DFT results

* hexagonal LaBr3 in P63/m, holes: r2SCAN+SOC thermopower S with 1e+18 carriers/cm³ at 900 K 757 uV/K, thermopower S with 1e+19 carriers/cm³ at 900 K 559 uV/K, thermopower S with 1e+20 carriers/cm³ at 900 K 362 uV/K, thermopower S with 1e+21 carriers/cm³ at 900 K 172 uV/K
* monoclinic CdSiAsP in #9, electron transport: r2SCAN+SOC thermopower S with 1e+18 carriers/cm³ at 900 K -584 uV/K, thermopower S with 1e+19 carriers/cm³ at 900 K -390 uV/K, thermopower S with 1e+20 carriers/cm³ at 900 K -229 uV/K, thermopower S with 1e+21 carriers/cm³ at 900 K -118 uV/K
* tetragonal vanadium monotelluride (VTe) in #129, 300 K: r2SCAN+rVV10 lattice thermal conductivity 9.1 W m⁻¹ K⁻¹, isotopically pure lattice thermal conductivity 9.3 W m⁻¹ K⁻¹, polycrystalline lattice thermal conductivity (100 nm grain size) 5.8 W m⁻¹ K⁻¹, lattice thermal diffusivity (D_lat) 6.0 mm²/s, ρc_v 1.52 MJ/(m³ K), anharmonic linewidth/frequency (heat-capacity-weighted, %) 0.80
* tetragonal Sr2Ca2Bi2S in #139, holes: r2SCAN+SOC (remark: The undoped crystal's own electrons and holes change the coefficient by 10 μV/K or more up to 10¹⁸ per cm³ at 900 K, and the second set's often at heavier doping and lower temperature too. Those values hang on the gap, and on giving electrons and holes the same relaxation time. r2SCAN usually makes a gap too narrow) thermopower S with 1e+18 carriers/cm³ at room temperature 339 uV/K, thermopower S with 1e+19 carriers/cm³ at room temperature 168 uV/K, thermopower S with 1e+20 carriers/cm³ at room temperature 76 uV/K
* CuMgRhO4 in Imma, at 600 K: r2SCAN cubic force at classical thermal amplitudes (% of harmonic) 23, percent 4-phonon contribution to τ⁻¹ of heat-carrying phonons 7, coherence contribution to lattice thermal conductivity in percent 6
* Rb2MgFeH6 in P-3m1: r2SCAN Rb RMS displacement per axis at 298 K 0.149 angstrom, Mg RMS displacement per axis at 298 K 0.116 angstrom, Fe RMS displacement per axis at 298 K 0.107 angstrom, H RMS displacement per axis at 298 K 0.175 angstrom
* tetragonal Ca4As2S in #122: r2SCAN Fröhlich polaron coupling constant for holes 1.40, E_bind of the hole polaron 41 meV, m* (hole polaron) 0.73 m_e, averaged LO-phonon energy E_LO 29 meV
* orthorhombic Ga2AlN3 in #44: r2SCAN Kurtz–Perry effective second-harmonic generation coefficient d_KP 2.67 pm/V, largest second-harmonic generation d coefficient for all-parallel polarisations 3.71 pm/V, Miller's delta 0.042 pm/V
* tetragonal MnAs2O4 in #135: r2SCAN+U formation energy -1.57 eV atom⁻¹
* Ba3NdRu2O9 in P63/m: r2SCAN first moment of the normalized barium partial phonon density of states 87 cm^-1, first moment of the normalized neodymium partial phonon density of states 157 cm^-1, first moment of the normalized ruthenium partial phonon density of states 266 cm^-1, first moment of the normalized oxygen partial phonon density of states 373 cm^-1
* wurtzite beryllium telluride in #186: r2SCAN static k value 8.0
* tetragonal Ti4CO in #109: r2SCAN ρ (I ∥ a) at room temperature 54 μΩ·cm, ρ (I ∥ c) at room temperature 23 μΩ·cm